VLiNa2S2Se2 (P2) by r2SCAN meta-GGA → average nearest-neighbor distance around Li (CN = 4) 2.497 angstrom, average nearest-neighbor distance around Na (CN = 4) 2.848 angstrom
SrLiNaBr4 (Cm) by r2SCAN meta-GGA → average nearest-neighbor distance around Li (CN = 4) 2.617 angstrom, average nearest-neighbor distance around Na (CN = 4) 2.848 angstrom
Li3Na3TePo2 (Imm2) by r2SCAN meta-GGA → average nearest-neighbor distance around Li (CN = 4) 3.062 angstrom
ordered Na0.5Li0.5CaAs0.5P0.5 (Pmm2), 1 + 1 superlattice by r2SCAN meta-GGA → average nearest-neighbor distance around Li (CN = 4) 2.874 angstrom